Na3AsS4 (Pmn2_1) was studied in PBEsol, where its formation energy equals -0.72 eV per atom.

Within PBEsol, Ca4Bi4O8IBr3 (Cm) is found to have a density of 6.247 g/cm³, a mean distance to the nearest neighbour of 2.470 Å, a lattice constant a of 11.28 Å, a lattice constant b of 11.17 Å, a lattice constant c of 6.876 Å and a β of the conventional cell of 113.8 °.

Within PBEsol, Sr4Cu4SOSe2F4 (I4mm) is found to have an electron effective mass of 0.30 electron masses.

A neutral missing Al atom (9-fold site) in Ti6Rh7Al16 intermetallic (Fm-3m) (29-atom supercell) was studied in r2SCAN, where its density of states within about 0.4 eV of the Fermi level equals 0.596 states/eV per atom.

Within PBEsol, the (010) face of TlNi3O6 (thallium nickel oxide) (C2/m) (8.4 Å thick layer) is found to have an ionization energy of 5.56 eV.

Within r2SCAN, the (101) face of Sc5AuAl4 intermetallic (P4/mmm) (9.9 Å thick layer) is found to have a surface energy of 1.59 J/m².

Ge substituting for Al (next to 12 Sc) in Sc5Al3 (C2/m) (1 in 12) was studied in r2SCAN+SOC (remark: doubtful: it includes the strain energy of another functional's geometry), where its substitution energy equals -0.69 eV.

Within mTASK, a neutral La vacancy (site 2 of 2) in La3ScO6 (Amm2) (30-atom cell) is found to have a largest spin moment on one atom of 0.577 μB.